DFT results

When the etch step *InF3 + HF(g) → *InF3-F + H (on 1 O) (HF splitting its H-F bond) on fluorinated bixbyite In2O3(111), with 10.1 F per nm² (at a site with one In that starts bonded to O at 2.09, O at 2.17, O at 2.29, F at 2.11, F at 2.16 and F at 2.24 Å, 1.78 nm² cell) is calculated with r²SCAN+rVV10 (remark: a surface atom is also pulled from its site; the surface has many forms, and lower ones may exist), the length of the new In-F bond in the product is 1.98 Å.